the reaction SiH3N(CH3)2* → N(CH3)2* + SiH3* on Ru/Si-terminated CsCl-type RuSi(110) precovered with 14.4 Si per nm², 0.97 nm² cell; RPBE//rev-vdW-DF2 (remark: it binds differently on the clean surface); coverage-induced shift of the transition-state energy from its clean-surface value, both relative to the gas phase: 0.71 eV
bixbyite In2O3 [Ia-3, #206], Al_{In}-Ga_{In} associate, charge +1, spin 1/2, on the In site with 6 O at a mean 2.18 Å and the In site with 6 O at a mean 2.19 Å, about C1 symmetry, nucleus: O with 1 Al at 1.96 Å and 2 In at 2.22 to 2.35 Å, with the most spin; DFT-HSE06; smallest-magnitude principal value of the ¹⁷O hyperfine tensor: 72.1 MHz; ¹⁷O principal hyperfine coupling constant (middle by magnitude): 73.3 MHz; largest-magnitude principal value of the ¹⁷O hyperfine tensor: -292 MHz; A_iso^core(¹⁷O): 105 MHz